Simulation summary

When MoNi(101) surface in P4/mmm, #123 (slab thickness = 10.7 Å) is calculated with GGA-PBEsol, the mean distance to the nearest neighbour is 2.560 Å, the distance between the film's outermost nuclei is 8.466 Å and the shortest distance between two atoms is 2.546 Å.